DFT results

DFT-HSE06 run on M-type TaGdO₄ (#15), Re at the Ta position (Re(Ta)), 25% Re doping finished: calculated gap between filled and empty levels = 2.344 eV, net spin moment of the cell = 30 μB, largest spin moment on one atom = 6.955 μB
BEEF-vdW run on SnSi₂Ge₃ (#186), neutral Si-on-Ge antisite defect (Si(Ge)) (next to 3 Si and 1 Sn), cell size N_atoms = 36 finished: calculated gap between filled and empty levels = 0.000 eV
OFR2 run on chalcopyrite SnZnAs₂, Mn at the Sn position (Mn(Sn)), substitution level 1/10 finished: calculated gap between filled and empty levels = 0.000 eV
DFT-PBEsol run on AgPS (Pnma), Se substituting for S, 1 in 8 finished: calculated gap between filled and empty levels = 0.000 eV
DFT-HSE06 run on MoHfSb₄ (#8), neutral native Sb interstitial (Sbᵢ), cell size N_atoms = 48 finished: calculated gap between filled and empty levels = 0.000 eV
DFT (LDA) run on GeSi₄ (#88), neutral missing Si atom (v(Si)), cell size N_atoms = 40 finished: calculated gap between filled and empty levels = 0.000 eV
DFT-HSE06 run on In₇As₅Sb₂ (#119) finished: calculated gap between filled and empty levels = 0.156 eV
AM05 run on BaCu3O4 (Cmmm), W substituting for Cu (site 1 of 2), 1 in 12 (remark: doubtful: the moment doesn't fit the electron count, so bands are partly filled on this k-mesh) finished: calculated gap between filled and empty levels = 0.000 eV
WC run on Bi₂MgO₆ (#136) finished: calculated gap between filled and empty levels = 0.073 eV
DFT-HSE06 run on GaAl5N3P3 (P3m1), Si substituting for Ga, 1 in 4 finished: calculated gap between filled and empty levels = 0.000 eV
HSE06+D3(BJ) run on Bi4Sb2S2Te7 (P1), Sn substituting for Bi (site 3 of 4), 1 in 8 finished: calculated gap between filled and empty levels = 0.000 eV
r²SCAN0 run on AlIn₇PAs₇ (#25), neutral In-on-As antisite defect (In(As)) (site 7 of 7), cell size N_atoms = 32 finished: calculated gap between filled and empty levels = 0.000 eV
mBEEF run on InCu₄La (#216), neutral missing La atom (v(La)), cell size N_atoms = 24 finished: calculated gap between filled and empty levels = 0.000 eV
DFT-HSE06 run on VKS₂O₈ (#12), neutral missing O atom (Va(O)) (site 1 of 3), cell size N_atoms = 36 finished: calculated gap between filled and empty levels = 2.803 eV, net spin moment of the cell = 6 μB, largest spin moment on one atom = 1.880 μB
r²SCAN0 run on FeLi₂Br₄ (#65) finished: calculated gap between filled and empty levels = 4.674 eV, largest spin moment on one atom = 3.736 μB
MS1 run on CdSe (#225) finished: calculated gap between filled and empty levels = 0.000 eV
DFT-r2SCAN run on AuScCaSe₃ (#11), K at the Ca position (K(Ca)), substitution level 1/4 finished: calculated gap between filled and empty levels = 0.000 eV
vdW-DF-cx run on anti-bixbyite Zn₃N₂, Li at the Zn position (Li(Zn)), substitution level 1/24 finished: calculated gap between filled and empty levels = 0.000 eV
DFT-PBEsol run on Ga₂In₂AsSb₃ (#38), neutral In-on-As antisite defect (In(As)), cell size N_atoms = 32 finished: calculated gap between filled and empty levels = 0.000 eV
DFT-PBEsol run on cooperite (PtS), B at the Pt position (B(Pt)), substitution level 1/16 (remark: doubtful: the moment doesn't fit the electron count, so bands are partly filled on this k-mesh) finished: calculated gap between filled and empty levels = 0.000 eV
DFT-HSE06 run on Co₈Ge₃Si₅ (#146), Ni at the Co position (Ni(Co)) (site 3 of 4), substitution level 1/16 finished: calculated gap between filled and empty levels = 0.000 eV
r²SCAN+rVV10 run on Ga₂In₅P₄As₃ (#8), Si at the P position (Si(P)) (site 3 of 4), substitution level 1/12 finished: calculated gap between filled and empty levels = 0.000 eV
DD-r²SCANH run on beta-Y2Si2O7 (C2/m), Cd substituting for Si, 1 in 6 finished: calculated gap between filled and empty levels = 4.477 eV, net spin moment of the cell = 2 μB, largest spin moment on one atom = 0.877 μB
DFT-PBEsol run on InAl5P3Sb3 (P3m1), Cd substituting for In, 1 in 4 (remark: doubtful: the moment doesn't fit the electron count, so bands are partly filled on this k-mesh) finished: calculated gap between filled and empty levels = 0.000 eV